Calculated properties

Crystal; System; Functional; Remark; Result
superlattice of alternating rutile TiO2 and SiO2 layers in the (101) orientation; 2 and 1 cation planes in turn, stress-free, space group P21/c; r2SCAN+rVV10; not checked against measurements; "normalized projection of the VBM onto O atoms 0.99; Ti character of the CBM 0.87; O character of the CBM 0.11"
rutile TiO2 with 2 Al_Ti and 1 V_O per 16-f.u. cell; lowest arrangement found, (101) film at 0% biaxial strain, space group Fmm2; r2SCAN+rVV10; "not checked against measurements; functionals give different space groups; for one orientation of the dopants"; "normalized projection of the VBM onto O atoms 0.98; Ti character of the CBM 0.95; O character of the CBM 0.05"
perovskite SrTiO3 with 1 Cd for Sr in 4 formula units; stress-free, space group Cm; r2SCAN+rVV10; not checked against measurements; "normalized projection of the VBM onto O atoms 0.97; Ti character of the CBM 0.93"
perovskite-phase SrTiO3 with Zr occupying 1 of the Ti sites in 4 formula units; stress-free, space group P1; r2SCAN+rVV10; "not checked against measurements; its symmetry isn't settled"; "normalized projection of the VBM onto O atoms 0.98; Ti character of the CBM 0.94"